Simulation summary

| Formula | Case | Functional | Remark | Result |
|---|---|---|---|---|
| single Ru_Al defect 1.1 Å beneath the Al-terminated Al3Ta(110) surface | - | rev-vdW-DF2 | - | perpendicular height of ruthenium measured from the outermost atoms of the clean surface -1.18 Å; deviation of the ruthenium atom from the regular lattice position 0.13 Å; minimum Ru–Al interatomic distance 2.65 Å; minimum Ru–Ta interatomic distance 2.81 Å; q_Bader(Ru) -1.89 e; maximum displacement of the host atoms 0.15 Å |
| NbSi2(10-12) slab with one Ru atom substituted at the Nb site 3.3 Å below its Si-terminated surface | - | rev-vdW-DF2 | - | perpendicular height of ruthenium measured from the outermost atoms of the clean surface -3.43 Å; deviation of the ruthenium atom from the regular lattice position 0.16 Å; minimum Ru–Si interatomic distance 2.50 Å; q_Bader(Ru) -0.66 e; maximum displacement of the host atoms 0.26 Å |
| Ru in place of one Si atom 2.1 Å below the Ru/Si-terminated CsCl-type RuSi(110) surface | - | rev-vdW-DF2 | - | perpendicular height of ruthenium measured from the outermost atoms of the clean surface -2.04 Å; deviation of the ruthenium atom from the regular lattice position 0.06 Å; interatomic distance between Ru and the closest other Ru 2.51 Å; minimum Ru–Si interatomic distance 2.80 Å; q_Bader(Ru) 0.04 e; maximum displacement of the host atoms 0.14 Å |
| Ru in place of one Si atom 4.5 Å below the Si-terminated hexagonal MoSi2(10-11) surface | - | rev-vdW-DF2 | - | perpendicular height of ruthenium measured from the outermost atoms of the clean surface -4.53 Å; deviation of the ruthenium atom from the regular lattice position 0.02 Å; minimum Ru–Si interatomic distance 2.50 Å; minimum Ru–Mo interatomic distance 2.64 Å; q_Bader(Ru) -0.58 e; maximum displacement of the host atoms 0.08 Å |
| Ru in place of one Sc atom 4.9 Å below the Al/Sc-terminated Al3Sc(111) surface | - | rev-vdW-DF2 | - | perpendicular height of ruthenium measured from the outermost atoms of the clean surface -4.74 Å; deviation of the ruthenium atom from the regular lattice position 0.46 Å; minimum Ru–Al interatomic distance 2.55 Å; q_Bader(Ru) -2.34 e; maximum displacement of the host atoms 0.16 Å |
| single Ru_Si defect 6.1 Å beneath the Si-terminated CoSi2(111) surface | - | rev-vdW-DF2 | - | perpendicular height of ruthenium measured from the outermost atoms of the clean surface -6.07 Å; deviation of the ruthenium atom from the regular lattice position 0.03 Å; minimum Ru–Co interatomic distance 2.32 Å; minimum Ru–Si interatomic distance 2.67 Å; q_Bader(Ru) -0.12 e; maximum displacement of the host atoms 0.08 Å |
| single Ru dopant replacing a host atom 5.4 Å under the Cu(100) surface | - | rev-vdW-DF2 | - | perpendicular height of ruthenium measured from the outermost atoms of the clean surface -5.34 Å; deviation of the ruthenium atom from the regular lattice position 0.02 Å; minimum Ru–Cu interatomic distance 2.56 Å; q_Bader(Ru) -0.22 e; maximum displacement of the host atoms 0.06 Å |
| Mo3Si(110) slab with one Ru atom substituted at the Mo site 0.6 Å below its Si-terminated surface | - | rev-vdW-DF2 | - | perpendicular height of ruthenium measured from the outermost atoms of the clean surface -0.66 Å; deviation of the ruthenium atom from the regular lattice position 0.17 Å; minimum Ru–Si interatomic distance 2.54 Å; minimum Ru–Mo interatomic distance 2.54 Å; q_Bader(Ru) -0.42 e; maximum displacement of the host atoms 0.06 Å |
| Ru in place of one Al atom 4.2 Å below the Al/Ni-terminated NiAl(110) surface | - | rev-vdW-DF2 | - | perpendicular height of ruthenium measured from the outermost atoms of the clean surface -4.16 Å; deviation of the ruthenium atom from the regular lattice position 0.01 Å; minimum Ru–Ni interatomic distance 2.57 Å; minimum Ru–Al interatomic distance 2.78 Å; q_Bader(Ru) -0.77 e; maximum displacement of the host atoms 0.10 Å |
| single Ru_Si defect 1.5 Å beneath the Si-terminated IrSi(011) surface | axis convention b < a < c | rev-vdW-DF2 | a whole plane shifted sideways, so it may depend on the slab's size | perpendicular height of ruthenium measured from the outermost atoms of the clean surface -1.52 Å; deviation of the ruthenium atom from the regular lattice position 0.43 Å; minimum Ru–Si interatomic distance 2.41 Å; minimum Ru–Ir interatomic distance 2.49 Å; q_Bader(Ru) 0.08 e; maximum displacement of the host atoms 0.56 Å |
| MnP-type RhSi(011) slab with one Ru-for-Si substitution 2.6 Å from its Si-terminated surface | axis convention b < a < c | rev-vdW-DF2 | - | perpendicular height of ruthenium measured from the outermost atoms of the clean surface -2.37 Å; deviation of the ruthenium atom from the regular lattice position 0.33 Å; minimum Ru–Si interatomic distance 2.40 Å; minimum Ru–Rh interatomic distance 2.56 Å; q_Bader(Ru) -0.18 e; maximum displacement of the host atoms 0.47 Å |
| single Ru dopant replacing a host atom 4.4 Å under the Mo(110) surface | - | rev-vdW-DF2 | - | perpendicular height of ruthenium measured from the outermost atoms of the clean surface -4.38 Å; deviation of the ruthenium atom from the regular lattice position 0.01 Å; minimum Ru–Mo interatomic distance 2.74 Å; q_Bader(Ru) -0.74 e; maximum displacement of the host atoms 0.04 Å |